Simulation summary

Calculations on an added F atom (bonded to 1 C at 1.42 Å; 0.5 Å into the amorphous SiO2 from the interface) at a C dangling bond (backed by three Si) with added F (charge 0; 0.2 Å into the 4H-SiC from the interface) in a stack of SiO2 on (11-20)-oriented SiC (4H polytype) with hybrid DFT (HSE06) (remark: one small model of the interface) yield an IAO partial charge on F in the ground state of -0.31 e. With hybrid DFT (HSE06), we obtain for an added F atom (bonded to 1 Si at 1.63 Å and 1 Al at 2.02 Å with an angle of 121°; 0.3 Å into the amorphous Al2O3 from the interface) at an O vacancy with added F (charge +1; 0.3 Å into the amorphous Al2O3 from the interface) in a stack of amorphous SiO2 with an amorphous Al2O3 overlayer (remark: one small model of the interface; includes a wider rearrangement of the stack) an IAO partial charge on F in the ground state of -0.46 e. With hybrid DFT (HSE06), we obtain for an added F atom (bonded to 1 Si at 1.61 Å; 0.7 Å into the amorphous SiO2 from the interface) at a Si dangling bond (backed by three Si) with added F (charge 0; at the interface) in a stack of SiO2 on (001)-oriented Si (remark: one small model of the interface) an IAO partial charge on F in the ground state of -0.53 e. With hybrid DFT (HSE06), we obtain for an added F atom (bonded to 3 Hf at 2.09 to 2.60 Å; 1.6 Å into the amorphous HfO2 from the interface) at an O vacancy with added F (charge -1; 1.6 Å into the amorphous HfO2 from the interface) in a stack of amorphous SiO2 with an amorphous HfO2 overlayer (remark: one small model of the interface; includes a wider rearrangement of the stack; atoms move off their sites) an IAO partial charge on F in the ground state of -0.48 e. Calculations on an added F atom (bonded to 2 In at 2.10 to 2.38 Å with an angle of 100°; 0.3 Å into the bixbyite In2O3 from the interface) at an O vacancy with added 2 F (charge 0; 0.8 Å into the amorphous Al2O3 from the interface) in a stack of amorphous Al2O3 on bixbyite In2O3(001) with hybrid DFT (HSE06) (remark: one small model of the interface; includes a wider rearrangement of the stack) yield an IAO partial charge on F in the ground state of -0.51 e. With hybrid DFT (HSE06), we obtain for an added F atom (bonded to 3 Ga at 1.95 to 2.19 Å; 1.1 Å into the β-Ga2O3 from the interface) at an O vacancy with added F (charge +1; 1.1 Å into the β-Ga2O3 from the interface) in a stack of amorphous Al2O3 layer on beta-Ga2O3(-201) (remark: one small model of the interface; the glass has partly ordered) an IAO partial charge on F in the ground state of -0.42 e. Calculations on an added F atom (bonded to 2 Al at 1.69 to 2.01 Å with an angle of 142°; 1.4 Å into the amorphous Al2O3 from the interface at the N face (000-1) of Al0.25Ga0.75N) at an O vacancy with added 2 F (charge 0; 1.2 Å into the amorphous Al2O3 from the interface at the N face (000-1) of Al0.25Ga0.75N) in a stack of Al2O3 on Al0.25Ga0.75N(0001) with hybrid DFT (HSE06) (remark: one small model of the interface; the glass has partly ordered) yield an IAO partial charge on F in the ground state of -0.50 e. With hybrid DFT (HSE06), we obtain for an added F atom (bonded to 3 In at 2.20 to 2.27 Å; 6.8 Å into the amorphous In3GaZn2O8 from the interface) at an O vacancy with added 2 F (charge 0; 6.6 Å into the amorphous In3GaZn2O8 from the interface) in a stack of amorphous In3GaZn2O8 with an amorphous Al2O3 overlayer (remark: one small model of the interface; includes a wider rearrangement of the stack) an IAO partial charge on F in the ground state of -0.50 e.